DFT results

formula, case, functional, remark, result
polar orthorhombic (Pca21) HfO2 with Be on 3.12% of the cation sites and compensating vacancies on 1.56% of the O sites, "(111) film at -2% biaxial strain, one quasi-random Hf31BeO63 cell, single domain, axis 1 the long one and 3 along the polarization as counted from fluorite", r2SCAN+rVV10, not checked against measurements, elastic stiffness constant C11 426 GPa; elastic stiffness constant C22 408 GPa; elastic stiffness constant C33 376 GPa; elastic stiffness constant C23 137 GPa; elastic stiffness constant C13 138 GPa; elastic stiffness constant C12 180 GPa
monoclinic ZrO2(010) sandwiched between TiN(001) electrodes with an excess of 5.5 O atoms/nm², O atom (bonded to 3 Zr at 2.09 to 2.11 Å; 2.8 Å from the defect's centre; 4.7 Å into the monoclinic ZrO2(010) from the electrode's outer plane) at interstitial O (4.3 Å into the monoclinic ZrO2(010) from the electrode's outer plane) in a stack, r2SCAN ΔSCF, atoms' shifts narrowly missed their lab check; one small model of the interface; includes a wider rearrangement of the stack; the oxide's binding energies are probably too high, "O 1s XPS peak position in binding energy (E_F = 0, calibrated to one measured peak) 530.25 eV"
non-crystalline In–Ga–Zn oxide with [In]:[Ga]:[Zn] = 2:1:2, "In atom (bonded to 6 O; 3.86 Å from the defect) at interstitial H (charge -1; as a hydroxyl; nearest metals Zn at 2.6 Å, Zn at 2.7 Å, In at 2.7 Å, Ga at 3.0 Å and Zn at 3.2 Å)", r2SCAN, "such values missed their lab check, which had only other elements; a learned potential made the glass; it may ionize in a larger cell; metals trap two of the electrons, and in HSE06 such forms are almost never as stable as charge +1; includes a lasting rearrangement of the glass", ¹¹⁵In quadrupolar coupling constant C_Q 119 MHz; η_Q 0.25
W atom dissolved interstitially in amorphous W64B20N16, "geometry-optimized from the largest cavities, site average", r2SCAN, not checked against measurements; a learned potential made the glass, solution energy referenced to bulk W 0.75 eV